CuAs2Se in P3m1, 2D slab, 1 layer; HSE06+D3(BJ); computed bandgap 0.00 eV
LaPo in Fm-3m; HSEsol; computed bandgap 0.00 eV
TaHf3Se4Te4 in Cm; r²SCAN+D3(BJ); computed bandgap 0.00 eV
Pd2TeSe6 in P-31m, (0001) surface, 19.4 Å film; MVS; computed bandgap 0.00 eV
SrPbCuO3 in C2/c; vdW-DF-cx (remark: doubtful: the cells may be in different spin or electronic states, so their differences needn't come from the stated change); computed bandgap 0.00 eV
Ti4C2GeSn in P-6m2; PBEsol; computed bandgap 0.00 eV
Al4Cr in I4/m; PBEsol+DMFT; computed bandgap 0.00 eV
YScZnIn in F-43m, (110) surface, 5.0 Å film; LDA; computed bandgap 0.00 eV
YKSiSe2S2 in P21; GW (G₀W₀@r²SCAN); computed bandgap 4.13 eV
Na4OI2 in I4/mmm, (100) surface, 6.9 Å film; PBEsol; computed bandgap 2.02 eV
Mn2TaHf(110) surface in P4/mmm, 4.3 Å film; PBEsol+DMFT; computed bandgap 0.00 eV
Hf2TiSnTe5S3 in Pm; HSE06+D3(BJ); computed bandgap 0.00 eV
InGaSe3 in C2/m, sheet, 2 layers; HSE06+D3(BJ); computed bandgap 1.73 eV
Co2PtSi2 in P4/mbm; HSE06; computed bandgap 0.00 eV
ordered InP0.4Sb0.6 in Imm2; HSE12s; computed bandgap 0.35 eV
Ir2AuZn3 in P2/m; r2SCAN; computed bandgap 0.00 eV
Zr2TiAl in Fm-3m; HSE06; computed bandgap 0.00 eV
In2Pd3As(100) surface in Cmc21, 17.4 Å film; r2SCAN; computed bandgap 0.00 eV
AgAuMn(110) surface in I4mm, 7.1 Å film; HSE06; computed bandgap 0.00 eV
Zn2HgS2Se(11-20) surface in P3m1, 7.9 Å film; HSE06; computed bandgap 2.43 eV
Ga4CoIrSc2(010) surface in Amm2, 4.1 Å film; HISS; computed bandgap 0.00 eV
ordered GeS1.5Te0.5, 2D slab; HSE12; computed bandgap 0.00 eV
In6Y, (100)-oriented film, about 10 Å thick; HSE06; computed bandgap 0.00 eV
Ag8SbAs2 in C2/m; HSEsol+SOC; computed bandgap 0.00 eV
CoSe2(001) surface in Fd-3m, 4.8 Å film; r2SCAN; computed bandgap 0.00 eV; vs experimental value: bulk CoSe2 (pyrite, Pa-3): band gap = 0 eV (a metal, no gap)
Ga3CuGd(100) surface in I4mm, 4.1 Å film; HSE06; computed bandgap 0.00 eV
SrCa3Au2P2 in Cm; evGW0@r²SCAN; computed bandgap 1.05 eV
Co3WTi4(110) surface in P4/mmm, 4.3 Å film; r²SCAN+rVV10; computed bandgap 0.00 eV
Heusler SnMnNi2; PBEsol; computed bandgap 0.00 eV
Ni5Ge, (100)-oriented film, about 11 Å thick, with Pt for the outermost Ni; LDA; computed bandgap 0.00 eV
Ca3WN3 in P63/m, (0001) surface, 5.0 Å film; HSE06; computed bandgap 0.00 eV
Ir3Se2Te4(110) surface in C2/m, 7.7 Å film; N12; computed bandgap 0.00 eV